| Crystal | Space group | System | Theory | Seebeck coefficient at 600 K and a carrier concentration of 1e+18 cm⁻³ [μV/K] | Seebeck coefficient at 600 K and a carrier concentration of 1e+19 cm⁻³ [μV/K] | Seebeck coefficient at 600 K and a carrier concentration of 1e+20 cm⁻³ [μV/K] |
|---|---|---|---|---|---|---|
| ZnGa$_2$TeSe$_3$ | P1, no. 1 | mobile electrons | HSE06 + spin-orbit coupling | -407 | -227 | -102 |